Simulation summary

formula; symmetry; system; theory; remark; formation energy per atom [eV atom⁻¹]; measured
orthorhombic CuFeO4; #38; -; LDA; -; -0.90; -
hexagonal Mn2In2N3Cl3; #187; -; GGA-PBE; -; -0.04; -
cubic SnTiCaPbO6; #216; -; GGA-PBE; -; -2.22; -
Ni5Ge2Si3; C2/m; -; r²SCAN; -; -0.18; -
HgZn2PAs; P4mm; -; LDA; -; 0.12; -
monoclinic Zn4Se3Te; #8; -; SevenNet-0 (machine-learned potential); -; -0.65; -
trigonal Al2GaNP2; #156; -; GGA-PBE; -; -0.46; -
orthorhombic Fe4CdB4Pb; #65; -; PET-OMat-S (machine-learned potential); -; 0.01; -
NaBaF3; Pm-3m; -; PET-MAD-S 1.6 (machine-learned potential); -; -3.64; -
monoclinic ZrGeSiO6; #3; -; r²SCAN; -; -2.73; -
tetragonal ZnSe; #129; -; PET-OMat-S+D3(BJ) (machine-learned potential); -; -0.50; ZnSe (F-43m): formation enthalpy = -163.2 kJ/mol (298 K)
trigonal BiSnCuAg; #156; -; r²SCAN; -; 0.09; -
monoclinic PtVS2Se2; #10; -; LDA; doubtful: it includes the strain energy of another functional's geometry; -0.54; -
trigonal PdPtNa4C4; #164; -; WC; doubtful: it includes the strain energy of another functional's geometry; 0.08; -
cubic Fe2Mg2OF6; #227; -; PBE+U; -; -2.83; -
orthorhombic InFeCsF6; #74; -; PBE+U; -; -2.86; -
rhombohedral AlGaIn2O6; #146; -; GGA-PBE; -; -1.91; -
tetragonal Cd4CI4; #139; -; LAK; doubtful: it includes the strain energy of another functional's geometry; 0.04; -
rhombohedral WTaC2; #166; -; PET-OMAD-S (machine-learned potential); -; -0.25; -
Mo6CuPt; Pm-3; -; GGA-PBEsol; -; 0.00; -
trigonal Sn2In4Au3; #164; P-3m1 chemical order, 33% hetero-pairs; GGA-PBEsol; -; -0.22; -
orthorhombic SnSi3O8; #44; -; GGA-PBEsol; -; -2.45; -
trigonal Al2GaInN4; #156; -; GGA-PBE; -; -0.68; -
orthorhombic SnGe7; #38; -; GGA-PBEsol; -; 0.12; -